Simulation summary

Q: What does GGA-PBEsol give for Sc₂InGaN₄ (P2/m)?
A: The density ρ is 6.178 g/cm^3, the avg. NN distance rNN is 2.209 Å, the a is 5.372 Å, the lattice constant b is 3.187 Å, the unit-cell parameter c is 5.513 Å and the β angle of the conventional unit cell is 109.8 degrees.

Q: What does r²SCAN give for ilmenite-type MgSnO₃?
A: The density ρ is 5.621 g/cm^3, the avg. NN distance rNN is 2.038 Å, the a is 5.265 Å, the unit-cell parameter c is 14.10 Å and the average distance from Mg to its 6 nearest neighbors is 2.127 Å.
In the lab, it shows a = 5.25, c = 14.09 Å (ilmenite, X-ray diffraction).

Task: estimate the r²SCAN result for TiTaAu (P4/nmm).
Answer: density ρ 13.68 g/cm^3, avg. NN distance rNN 2.762 Å, a 3.344 Å, unit-cell parameter c 9.241 Å and average of the 14 shortest interatomic distances from the Ta site 3.019 Å

Q: What does r²SCAN give for KAgCdS₂ (P2/c)?
A: The density ρ is 4.056 g/cm^3, the avg. NN distance rNN is 2.575 Å, the a is 7.142 Å, the lattice constant b is 5.519 Å, the unit-cell parameter c is 6.937 Å and the β angle of the conventional unit cell is 104.4 degrees.

Q: What does r²SCAN give for MgZrSiO₅ (Cc)?
A: The density ρ is 3.779 g/cm^3, the avg. NN distance rNN is 1.764 Å, the a is 7.019 Å, the lattice constant b is 8.311 Å, the unit-cell parameter c is 7.363 Å and the β angle of the conventional unit cell is 113.8 degrees.

Task: estimate the r2SCAN+D3(BJ) result for Sn4SiS4Se6 (P3m1).
Answer: density ρ 5.105 g/cm^3, avg. NN distance rNN 2.597 Å, a 3.687 Å, unit-cell parameter c 30.52 Å and average of the 6 shortest interatomic distances from the Si site 2.490 Å

Task: estimate the HSE result for BaTl2Te4 (Cccm).
Answer: density ρ 6.348 g/cm^3, avg. NN distance rNN 2.957 Å, a 7.318 Å, lattice constant b 12.18 Å, unit-cell parameter c 12.40 Å and average of the 4 shortest interatomic distances from the Tl site 2.883 Å

Q: What does r²SCAN give for MgHgTe₂ (P4̄m2)?
A: The density ρ is 5.758 g/cm^3, the avg. NN distance rNN is 2.810 Å, the a is 4.632 Å, the unit-cell parameter c is 6.454 Å and the average of the 4 shortest interatomic distances from the Mg site is 2.797 Å.

Q: What does r²SCAN give for TaHf2W3 (P4/mmm)?
A: The density ρ is 16.92 g/cm^3, the avg. NN distance rNN is 2.825 Å, the a is 3.269 Å, the unit-cell parameter c is 10.01 Å and the average of the 8 shortest interatomic distances from the Hf site is 2.883 Å.

Q: What does r²SCAN give for CaOs₂Al₃ (P4/mmm)?
A: The density ρ is 8.386 g/cm^3, the avg. NN distance rNN is 2.656 Å, the a is 3.093 Å, the unit-cell parameter c is 10.38 Å and the average of the 8 shortest interatomic distances from the Os site is 2.599 Å.

Q: What does r²SCAN give for SrCaNCl (R3̄m)?
A: The density ρ is 3.517 g/cm^3, the avg. NN distance rNN is 2.643 Å, the a is 3.763 Å, the unit-cell parameter c is 40.92 Å and the shortest Ca nearest-neighbor distance is 2.482 Å.

Task: estimate the r²SCAN result for NbZrTa₂Si₂ (Fmm2).
Answer: density ρ 9.927 g/cm^3, avg. NN distance rNN 2.636 Å, a 5.123 Å, lattice constant b 8.948 Å, unit-cell parameter c 8.790 Å and average of the 15 shortest interatomic distances from the Nb site 3.063 Å

Task: estimate the r²SCAN result for BaAg2AuZn (I4mm).
Answer: density ρ 8.681 g/cm^3, avg. NN distance rNN 2.769 Å, a 4.577 Å, unit-cell parameter c 11.24 Å and average of the 8 shortest interatomic distances from the Ag site 2.996 Å

Q: What does r²SCAN give for SrMg₃Pd₂ (P6/mmm)?
A: The density ρ is 4.705 g/cm^3, the avg. NN distance rNN is 2.855 Å, the a is 5.997 Å, the unit-cell parameter c is 4.231 Å and the average of the 6 shortest interatomic distances from the Pd site is 2.734 Å.

Task: estimate the r²SCAN result for Sc2NiAl (P4/mmm).
Answer: density ρ 4.167 g/cm^3, avg. NN distance rNN 2.787 Å, a 3.226 Å, unit-cell parameter c 6.725 Å and average of the 8 shortest interatomic distances from the Ni site 2.737 Å

Q: What does r²SCAN give for Ta₂VN₃ (P6̄2c)?
A: The density ρ is 11.78 g/cm^3, the avg. NN distance rNN is 2.050 Å, the a is 5.119 Å, the unit-cell parameter c is 5.651 Å and the average of the 6 shortest interatomic distances from the V site is 2.115 Å.